low-density a-InGaZnO4 (ρ = 4.75 g/cm³), Ga atom (bonded to 4 O; 3.46 Å from the defect) at interstitial H (charge -1; as a hydroxyl; nearest metals Zn at 2.3 Å, Ga at 2.3 Å, In at 2.6 Å, In at 2.8 Å and In at 2.8 Å) | r²SCAN (remark: such values missed their lab check; a learned potential made the glass; it may ionize in a larger cell; metals trap two of the electrons, and in HSE06 such forms are almost never as stable as charge +1; includes a lasting rearrangement of the glass) | quadrupole coupling C_Q of ⁷¹Ga: 25.7 MHz | field-gradient asymmetry η: 0.31